Task: estimate the TASK on r2SCAN+rVV10 geometries result for HfS2 (P-3m1) with Re on 2.08% of the Hf sites (3.1×10²⁰ cm⁻³) (bulk layered crystal, periodic array of neutral dopants, at the undoped r2SCAN+rVV10 lattice, no spin-orbit coupling) (remark: not checked against measurements).
Answer: average energy of the majority-spin Re d-derived valence-band level, referenced to the valence band maximum -0.11 eV, bottom of the majority-spin Re d level in the valence band (above the valence band edge) -0.22 eV, top of the majority-spin Re d level in the valence band above the valence band edge -0.02 eV, filling fraction of the majority-spin Re d level lying in the VB 100 % and share on Re of the majority-spin Re d level in the valence band 39 %